Calculated properties

BeCaF₄ (I4₁/a), temperature: 300 by Boltzmann equation in PET-MAD, on a structure that the potential relaxed and DFT didn't -> isotropic average of the lattice thermal conductivity κ_l at 300 K from MLP-based BTE calculations 5.15 W m-1 K-1, lattice thermal conductivity (LTC) along the highest-LTC direction, MLFF-based BTE, 300 K 5.85 W m-1 K-1, Boltzmann-transport lattice thermal conductivity κ_l along the poorest-conducting direction at 300 K from a machine-learned force field 3.75 W m-1 K-1, highest-to-lowest directional ratio of lattice thermal conductivity κ_l at 300 K obtained by solving the BTE with a machine learning potential (MLP) 1.56, mean lattice contribution to the thermal conductivity at 300 K with all elements monoisotopic (Boltzmann equation, machine-learnt potential) 5.16 W m-1 K-1, MLIP-predicted mean relative line width of the phonon modes at 300 K from the Peierls-Boltzmann equation 2.1 %
Co₃SiP₅ (Pmn2₁) by DFT (r2SCAN) (remark: the magnetic order is undecided) -> net magnetization 0.00 Bohr magnetons per atom
BaBr₂F (C2/m) by r²SCAN+rVV10 -> mean refractive index change per unit pressure 31.04 10⁻³ per GPa, maximum stress-optic coefficient 67.34 per TPa, maximum M_2 (longitudinal acoustic mode) 143.7 10⁻¹⁵ s³/kg, maximum n⁷p²/(ρv) for Brillouin scattering 2299 10⁻⁹ m² s/kg
ScCa₂LiSe₄ (Cmmm) by r²SCAN+rVV10 -> heat of formation -2.04 eV/atom